DFT results

Crystal  Space group  Method  Cell volume per atom [Å3/atom]
ErIrGa  Pnma  DFT (r2SCAN)  18.4
BaRu4Ge4  I4/m  DFT (r2SCAN)  18.4
Ca3Sb4  Fdd2  r2SCAN+rVV10  29.6
HfRuP  Pnma  DFT (r2SCAN)  14.9
ScRhCuSn  F-43m  DFT (r2SCAN)  16.4
Pd2PtGe  P4/mmm  DFT (r2SCAN)  14.9
Hf2TiGa  P4/mmm  DFT (r2SCAN)  18.6
ordered Sr0.8Ca0.2F2  I4/m  DFT (r2SCAN)  15.6